compound & symmetry & case & method & remark & result \\
\hline
Pt$_{4}$Si & P4/nmm & - & OFR2 & doubtful & average DOS within approximately ±0.2 eV of the Fermi level 0.574 states/eV per atom \\
SrSc4Ni5 & P4/mmm & (110) surface, 6.8 Å film & r2SCAN+rVV10 & - & average DOS within approximately ±0.2 eV of the Fermi level 0.628 states/eV per atom \\
CoPt & - & (10-10) film, about 9 Å thick, with Al for the outermost Pt & HSE03 & - & average DOS within approximately ±0.2 eV of the Fermi level 0.389 states/eV per atom; spin polarization near the Fermi level -13.77 %; largest atomic spin magnetic moment 2.332 μ_B \\
(11$\bar{2}$0) MnFePdNi surface & P3m1 & 5.1 Å slab & DFT (r2SCAN) & - & average DOS within approximately ±0.2 eV of the Fermi level 0.686 states/eV per atom; spin polarization near the Fermi level -49.17 %; largest atomic spin magnetic moment 4.274 μ_B \\
MgRhIn2 & Cmcm & - & MS-PBEl & - & average DOS within approximately ±0.2 eV of the Fermi level 0.350 states/eV per atom \\
(110) WNi$_{2}$ surface & Immm & 4.2 Å slab & hybrid DFT (HSE06) & - & average DOS within approximately ±0.2 eV of the Fermi level 0.578 states/eV per atom \\
(10$\bar{1}$1) Rh$_{4}$Cu surface & R$\bar{3}$m & 6.9 Å slab & hybrid DFT (HSE06) & - & average DOS within approximately ±0.2 eV of the Fermi level 0.800 states/eV per atom \\
BaAu$_{3}$Ge & I4mm & - & DFT (r2SCAN) & - & average DOS within approximately ±0.2 eV of the Fermi level 0.427 states/eV per atom \\
(110) Ta$_{4}$MoCr surface & P4/mmm & 6.7 Å slab & DFT-PBEsol & - & average DOS within approximately ±0.2 eV of the Fermi level 1.199 states/eV per atom \\
HfNb2Si2 & - & (100) film, about 10 Å thick (on the ordered crystal's own axes) & DFT (LDA) & - & average DOS within approximately ±0.2 eV of the Fermi level 0.786 states/eV per atom \\
(001) Au$_{8}$Cu surface & I4/mmm & 7.9 Å slab & DFT (r2SCAN) & - & average DOS within approximately ±0.2 eV of the Fermi level 0.307 states/eV per atom \\
BaGa$_{5}$ & - & slab cut parallel to the (10$\bar{1}$0) plane, thickness ≈ 8 Å & WC & doubtful & average DOS within approximately ±0.2 eV of the Fermi level 0.297 states/eV per atom \\